## rutile GeO2 (space group P42/mnm), Al on Ge's site next to Si on Ge's site, in its lowest form at each charge
DFT-HSE06 results
remark: not checked against measurements
lowest principal value of the elastic dipole (positive if it expands the crystal) (charge -1, Fermi level at the valence band top): -10.8 eV
middle principal value of the elastic dipole (positive if it expands the crystal) (charge -1, Fermi level at the valence band top): -8.1 eV
highest principal value of the elastic dipole (positive if it expands the crystal) (charge -1, Fermi level at the valence band top): -5.3 eV

## HfO2 (space group Pca21), Sr on Hf's site next to Ti on Hf's site, in its lowest form at each charge
DD-r2SCAN results
remark: not checked against measurements
lowest principal value of the elastic dipole (positive if it expands the crystal) (charge -2, Fermi level at the valence band top): 11.3 eV
middle principal value of the elastic dipole (positive if it expands the crystal) (charge -2, Fermi level at the valence band top): 14.4 eV
highest principal value of the elastic dipole (positive if it expands the crystal) (charge -2, Fermi level at the valence band top): 24.2 eV

## monoclinic ZrO2 (space group P2_1/c), pair made of a substitutional Y impurity at the Zr site and a F interstitial, in its lowest form at each charge
DD-r2SCAN results
remark: not checked against measurements
lowest principal value of the elastic dipole (positive if it expands the crystal) (charge -2, Fermi level at the valence band top): 8.8 eV
middle principal value of the elastic dipole (positive if it expands the crystal) (charge -2, Fermi level at the valence band top): 10.9 eV
highest principal value of the elastic dipole (positive if it expands the crystal) (charge -2, Fermi level at the valence band top): 17.2 eV

## cubic In2O3, pair made of a substitutional N impurity at the O site and a substitutional W impurity at the In site, in its lowest form at each charge
DFT-HSE06 results
remark: the pair may not be bound; not checked against measurements
lowest principal value of the elastic dipole (positive if it expands the crystal) (charge +4, Fermi level at the valence band top): 5.4 eV
middle principal value of the elastic dipole (positive if it expands the crystal) (charge +4, Fermi level at the valence band top): 10.7 eV
highest principal value of the elastic dipole (positive if it expands the crystal) (charge +4, Fermi level at the valence band top): 11.7 eV

## 4H-SiC, pair made of a substitutional S impurity at the C site and a substitutional vanadium impurity at the Si site, in its lowest form at each charge
DFT-r2SCAN results
remark: not checked against measurements
lowest principal value of the elastic dipole (positive if it expands the crystal) (charge +1, Fermi level at the valence band top): 7.3 eV
middle principal value of the elastic dipole (positive if it expands the crystal) (charge +1, Fermi level at the valence band top): 24.2 eV
highest principal value of the elastic dipole (positive if it expands the crystal) (charge +1, Fermi level at the valence band top): 24.2 eV

## diamond-cubic Ge (space group Fd-3m), Bi on Ge's site next to C on Ge's site, in its lowest form at each charge
DFT-HSE06 results
lowest principal value of the elastic dipole (positive if it expands the crystal) (charge +1, Fermi level at the valence band top): -5.2 eV
middle principal value of the elastic dipole (positive if it expands the crystal) (charge +1, Fermi level at the valence band top): -5.2 eV
highest principal value of the elastic dipole (positive if it expands the crystal) (charge +1, Fermi level at the valence band top): -3.1 eV

## tetragonal ZrSiO4 (space group I4_1/amd), N interstitial, in the lowest form on its migration path
DFT-HSE06 results
remark: not checked against measurements
lowest principal value of the elastic dipole (positive if it expands the crystal) (charge +3, Fermi level at the valence band top): 2.3 eV
middle principal value of the elastic dipole (positive if it expands the crystal) (charge +3, Fermi level at the valence band top): 14.3 eV
highest principal value of the elastic dipole (positive if it expands the crystal) (charge +3, Fermi level at the valence band top): 20.1 eV

## wurtzite ZnO (space group P63mc), Ag on Zn's site next to Na on Zn's site, in its lowest form at each charge
DFT-HSE06 results
remark: not checked against measurements
lowest principal value of the elastic dipole (positive if it expands the crystal) (charge -1, Fermi level at the valence band top): 7.8 eV
middle principal value of the elastic dipole (positive if it expands the crystal) (charge -1, Fermi level at the valence band top): 10.4 eV
highest principal value of the elastic dipole (positive if it expands the crystal) (charge -1, Fermi level at the valence band top): 12.1 eV

## w-AlN, pair made of a substitutional Hf impurity at the Al site and a substitutional Si impurity at the Al site, in its lowest form at each charge
DFT-r2SCAN results
remark: not checked against measurements
lowest principal value of the elastic dipole (positive if it expands the crystal) (charge +1, Fermi level at the valence band top): 3.3 eV
middle principal value of the elastic dipole (positive if it expands the crystal) (charge +1, Fermi level at the valence band top): 8.6 eV
highest principal value of the elastic dipole (positive if it expands the crystal) (charge +1, Fermi level at the valence band top): 9.9 eV

## ordered Hf0.5Zr0.5O2 (space group Pc), pair made of a substitutional Al impurity at the Zr site and a substitutional Y impurity at the Zr site, an ordered alloy, in its lowest form at each charge
DFT-r2SCAN results
remark: the pair may not be bound; not checked against measurements
lowest principal value of the elastic dipole (positive if it expands the crystal) (charge -2, Fermi level at the valence band top): -0.5 eV
middle principal value of the elastic dipole (positive if it expands the crystal) (charge -2, Fermi level at the valence band top): 2.5 eV
highest principal value of the elastic dipole (positive if it expands the crystal) (charge -2, Fermi level at the valence band top): 15.0 eV

## hexagonal La2O3, pair made of a substitutional Y impurity at the La site and a substitutional Zr impurity at the La site, in its lowest form at each charge
DFT-r2SCAN results
remark: not checked against measurements
lowest principal value of the elastic dipole (positive if it expands the crystal) (charge -1, Fermi level at the valence band top): -10.9 eV
middle principal value of the elastic dipole (positive if it expands the crystal) (charge -1, Fermi level at the valence band top): -4.2 eV
highest principal value of the elastic dipole (positive if it expands the crystal) (charge -1, Fermi level at the valence band top): -3.9 eV

## θ-Al2O3, pair made of a substitutional Hf impurity at the Al site and a substitutional N impurity at the O site, in its lowest form at each charge
DD-r2SCAN results
remark: not checked against measurements
lowest principal value of the elastic dipole (positive if it expands the crystal) (charge 0): 15.3 eV
middle principal value of the elastic dipole (positive if it expands the crystal) (charge 0): 18.3 eV
highest principal value of the elastic dipole (positive if it expands the crystal) (charge 0): 19.6 eV

## cubic MgO (space group Fm-3m), pair made of a substitutional N impurity at the O site and a substitutional Sc impurity at the Mg site, in its lowest form at each charge
DFT-HSE06 results
remark: the pair may not be bound; the supercell may bias an open shell's anisotropy; not checked against measurements
lowest principal value of the elastic dipole (positive if it expands the crystal) (charge +2, Fermi level at the valence band top): 10.8 eV
middle principal value of the elastic dipole (positive if it expands the crystal) (charge +2, Fermi level at the valence band top): 11.3 eV
highest principal value of the elastic dipole (positive if it expands the crystal) (charge +2, Fermi level at the valence band top): 11.3 eV

## diamond cubic Si, pair made of a substitutional Zn atom and a substitutional Zn atom, in its lowest form at each charge
DFT-r2SCAN results
lowest principal value of the elastic dipole (positive if it expands the crystal) (charge -1, Fermi level at the valence band top): -4.6 eV
middle principal value of the elastic dipole (positive if it expands the crystal) (charge -1, Fermi level at the valence band top): 3.4 eV
highest principal value of the elastic dipole (positive if it expands the crystal) (charge -1, Fermi level at the valence band top): 10.1 eV

## cubic ZnTe (space group F-43m), pair made of a substitutional Al impurity at the Zn site and a substitutional P impurity at the Te site, in its lowest form at each charge
DD-r2SCAN results
remark: not checked against measurements
lowest principal value of the elastic dipole (positive if it expands the crystal) (charge 0): -6.1 eV
middle principal value of the elastic dipole (positive if it expands the crystal) (charge 0): -5.5 eV
highest principal value of the elastic dipole (positive if it expands the crystal) (charge 0): -5.5 eV

## wurtzite GaN, pair made of a substitutional B impurity at the Ga site and a substitutional S impurity at the N site, in its lowest form at each charge
DFT-HSE06 results
remark: not checked against measurements
lowest principal value of the elastic dipole (positive if it expands the crystal) (charge +1, Fermi level at the valence band top): -3.6 eV
middle principal value of the elastic dipole (positive if it expands the crystal) (charge +1, Fermi level at the valence band top): -2.1 eV
highest principal value of the elastic dipole (positive if it expands the crystal) (charge +1, Fermi level at the valence band top): 5.3 eV

## zinc-blende GaP, pair made of a substitutional Cd impurity at the Ga site and a substitutional Mg impurity at the Ga site, in its lowest form at each charge
DD-r2SCAN results
remark: the pair may not be bound; not checked against measurements
lowest principal value of the elastic dipole (positive if it expands the crystal) (charge -2, Fermi level at the valence band top): 8.6 eV
middle principal value of the elastic dipole (positive if it expands the crystal) (charge -2, Fermi level at the valence band top): 9.6 eV
highest principal value of the elastic dipole (positive if it expands the crystal) (charge -2, Fermi level at the valence band top): 10.2 eV

## β-Ga2O3 (space group C2/m), Ge on Ga's site next to Zn on Ga's site, in its lowest form at each charge
DFT-r2SCAN results
remark: the pair may not be bound; the supercell may bias an open shell's anisotropy; not checked against measurements
lowest principal value of the elastic dipole (positive if it expands the crystal) (charge +2, Fermi level at the valence band top): -0.2 eV
middle principal value of the elastic dipole (positive if it expands the crystal) (charge +2, Fermi level at the valence band top): 4.1 eV
highest principal value of the elastic dipole (positive if it expands the crystal) (charge +2, Fermi level at the valence band top): 4.5 eV

## rhombohedral LaAlO3, pair made of a substitutional Si impurity at the Al site and an O vacancy, in its lowest form at each charge
DD-r2SCAN results
remark: rough, as the host's stress is far from linear; not checked against measurements
lowest principal value of the elastic dipole (positive if it expands the crystal) (charge +1, Fermi level at the valence band top): -9.1 eV
middle principal value of the elastic dipole (positive if it expands the crystal) (charge +1, Fermi level at the valence band top): -5.3 eV
highest principal value of the elastic dipole (positive if it expands the crystal) (charge +1, Fermi level at the valence band top): -5.0 eV

## α-quartz SiO2 (space group P3_221), pair made of a substitutional Ge impurity at the Si site and a substitutional Mg impurity at the Si site, in its lowest form at each charge
DFT-HSE06 results
remark: not checked against measurements
lowest principal value of the elastic dipole (positive if it expands the crystal) (charge -2, Fermi level at the valence band top): 0.4 eV
middle principal value of the elastic dipole (positive if it expands the crystal) (charge -2, Fermi level at the valence band top): 2.3 eV
highest principal value of the elastic dipole (positive if it expands the crystal) (charge -2, Fermi level at the valence band top): 7.4 eV

## wurtzite BeO, S interstitial, in the lowest form on its migration path
DFT-PBEsol results
remark: not checked against measurements
lowest principal value of the elastic dipole (positive if it expands the crystal) (charge -2, Fermi level at the valence band top): 38.5 eV
middle principal value of the elastic dipole (positive if it expands the crystal) (charge -2, Fermi level at the valence band top): 40.5 eV
highest principal value of the elastic dipole (positive if it expands the crystal) (charge -2, Fermi level at the valence band top): 45.1 eV

## cubic Y2O3 (space group Ia-3), Hf on Y's site next to N on O's site, in its lowest form at each charge
DFT-HSE06 results
remark: the supercell may bias an open shell's anisotropy; unreliable, as a carrier is only weakly bound; not checked against measurements
lowest principal value of the elastic dipole (positive if it expands the crystal) (charge -1, Fermi level at the valence band top): -3.6 eV
middle principal value of the elastic dipole (positive if it expands the crystal) (charge -1, Fermi level at the valence band top): -1.5 eV
highest principal value of the elastic dipole (positive if it expands the crystal) (charge -1, Fermi level at the valence band top): -0.6 eV

## zinc-blende ZnS, pair made of a substitutional N impurity at the S site and a S vacancy, in the lowest form on its migration path
DFT-PBEsol results
remark: not checked against measurements
lowest principal value of the elastic dipole (positive if it expands the crystal) (charge +1, Fermi level at the valence band top): -1.3 eV
middle principal value of the elastic dipole (positive if it expands the crystal) (charge +1, Fermi level at the valence band top): -1.3 eV
highest principal value of the elastic dipole (positive if it expands the crystal) (charge +1, Fermi level at the valence band top): 0.9 eV

## fluorite CaF2, Ta interstitial, in the lowest form on its migration path
DFT-HSE06 results
remark: the supercell may bias an open shell's anisotropy; not checked against measurements
lowest principal value of the elastic dipole (positive if it expands the crystal) (charge +2, Fermi level at the valence band top): 9.8 eV
middle principal value of the elastic dipole (positive if it expands the crystal) (charge +2, Fermi level at the valence band top): 11.4 eV
highest principal value of the elastic dipole (positive if it expands the crystal) (charge +2, Fermi level at the valence band top): 11.4 eV

## zinc-blende GaSb, pair made of a Ga vacancy and a H interstitial, in its lowest form at each charge
DFT-r2SCAN results
remark: not checked against measurements
lowest principal value of the elastic dipole (positive if it expands the crystal) (charge -1, Fermi level at the valence band top): -7.7 eV
middle principal value of the elastic dipole (positive if it expands the crystal) (charge -1, Fermi level at the valence band top): -2.6 eV
highest principal value of the elastic dipole (positive if it expands the crystal) (charge -1, Fermi level at the valence band top): -1.9 eV

## tetragonal HfSiO4 (space group I4_1/amd), pair made of a substitutional N impurity at the O site and a Si antisite on the Hf site, in its lowest form at each charge
DFT-HSE06 results
remark: the supercell may bias an open shell's anisotropy; not checked against measurements
lowest principal value of the elastic dipole (positive if it expands the crystal) (charge 0): -21.4 eV
middle principal value of the elastic dipole (positive if it expands the crystal) (charge 0): -17.3 eV
highest principal value of the elastic dipole (positive if it expands the crystal) (charge 0): 2.8 eV

## zinc-blende InP, pair made of a substitutional Si impurity at the In site and an In vacancy, in its lowest form at each charge
DFT-HSE06 results
lowest principal value of the elastic dipole (positive if it expands the crystal) (charge -2, Fermi level at the valence band top): -17.2 eV
middle principal value of the elastic dipole (positive if it expands the crystal) (charge -2, Fermi level at the valence band top): -16.5 eV
highest principal value of the elastic dipole (positive if it expands the crystal) (charge -2, Fermi level at the valence band top): -13.7 eV